Calculated properties

Formula	Space group	System	Functional	Result
WMoS₃Se	-	freestanding sheet, +1% uniaxial strain in its plane, at right angles to a shortest lattice vector	HSE06	average electron effective mass 0.35 m₀
triclinic CsB₃S₅	P1	-	PET-OMat-S (machine-learned potential)	modulus of rigidity (Hill average) 10.16 GPa; VRH Young's modulus 25.88 GPa; ν_H 0.273; polycrystalline longitudinal elastic wave velocity v_l 3.662 km s⁻¹; transverse sound velocity v_t of the polycrystalline aggregate 2.045 km s⁻¹; Debye characteristic temperature from elastic data 232.7 K